First-principles data

According to WC, the (110) tetragonal CrMn₂Si surface (P4/mmm) (3.9 Å thick film) (remark: doubtful: it includes the strain energy of another functional's geometry) has a surface energy of 2.35 J/m2.

At the DFT-HSE06 level, the (11-20) hexagonal Ti₄InC₂P surface (P-6m2) (4.7 Å thick film) (remark: doubtful: it includes the strain energy of another functional's geometry) shows a surface energy of 2.39 J/m2.

At the DFT-PBEsol level, the (010) monoclinic CdZn₃Se₂Te₂ surface (Cm) (8.4 Å thick film) shows a surface energy of 0.28 J/m2.

At the vdW-DF3-opt2 level, the (100) tetragonal AuCu surface (I4₁/amd) (11.3 Å thick film) (remark: doubtful: it includes the strain energy of another functional's geometry) shows a surface energy of 1.47 J/m2.